Within HSE06-D3(BJ) on r2SCAN+rVV10 geometries, one NH₃ on free-standing 1L h-BN with a ring hexavacancy (6 edge atoms, one H each) (chemisorbed) (remark: the molecule pulls one of the sheet's atoms from its place; one such state, which may not be the lowest) is found to have a calculated electronic bandgap at the Gamma point (periodic sheet, 72 atoms) of 5.17 eV.

one HF molecule on free-standing monolayer 1H-WS2 with two S vacancies, one in each face and as close as they can be (dissociated and chemisorbed) was studied in HSE06-D3(BJ) on r2SCAN+rVV10 geometries (remark: one such state, which may not be the lowest), where its calculated electronic bandgap at the Gamma point (periodic sheet, 79 atoms) equals 1.23 eV.

Within HSE06-D3(BJ) on r2SCAN+rVV10 geometries, a single CO molecule on a pristine freestanding hexagonal SiO₂ bilayer (translocation transition state) is found to have a calculated electronic bandgap at the Gamma point (periodic sheet, 84 atoms) of 6.99 eV.

one Ar atom + pristine 1L-WS₂ (1H phase, no substrate) (at the equilibrium physisorption geometry) was studied in HSE06-D3(BJ) on r2SCAN+rVV10 geometries, where its calculated electronic bandgap at the Gamma point (periodic sheet, 81 atoms) equals 2.32 eV.

one Ar atom on free-standing monolayer h-BN with a four-atom hole (one N and its three neighbours) whose 6 rim atoms are replaced by O (at the equilibrium physisorption geometry) was studied in r2SCAN+rVV10, where its calculated electronic bandgap at the Gamma point (periodic sheet, 68 atoms) equals 5.37 eV.

Within HSE06-D3(BJ) on r2SCAN+rVV10 geometries, free-standing pristine monolayer InSe (in a periodic sheet of 64 atoms) is found to have a calculated gap between the filled and empty levels at Γ of 2.51 eV.

one Ne atom on free-standing monolayer 1T-HfS2 with one S vacancy in the upper face (in its physisorption well on the way out below) was studied in HSE06-D3(BJ) on r2SCAN+rVV10 geometries, where its calculated electronic bandgap at the Gamma point (periodic sheet, 47 atoms) equals 0.36 eV.

one Ne atom on free-standing monolayer h-BN with a divacancy (in its well within the opening) was studied in HSE06-D3(BJ) on r2SCAN+rVV10 geometries, where its calculated electronic bandgap at the Gamma point (periodic sheet, 70 atoms) equals 3.53 eV.

Within HSE06-D3(BJ) on r2SCAN+rVV10 geometries, one H2 molecule on free-standing monolayer 1H-MoS2 with O in place of one S of the upper face (in its physisorption well on the upper side) is found to have a calculated electronic bandgap at the Gamma point (periodic sheet, 81 atoms) of 2.12 eV.